With DFT-HSE06, we obtain for BaSr2AlO4F in I4/mcm, No. 140 a calculated least direct gap of 6.21 eV and a calculated band gap with spin-orbit coupling of 6.12 eV. With DFT-HSE06, we obtain for TlLaZnSe3 in Cmcm, No. 63 a calculated least direct gap of 2.57 eV, a calculated band gap with spin-orbit coupling of 2.46 eV and a calculated least direct gap with spin-orbit coupling of 2.48 eV. With DFT-r2SCAN, we obtain for Am2O(PO4)2 in Cmce, No. 64 a calculated least direct gap of 0.84 eV and a calculated band gap with spin-orbit coupling of 0.70 eV. With DFT-HSE06, we obtain for Sr2CrSbO6 in Fm-3m, No. 225 a calculated least direct gap of 3.19 eV and a calculated band gap with spin-orbit coupling of 3.19 eV.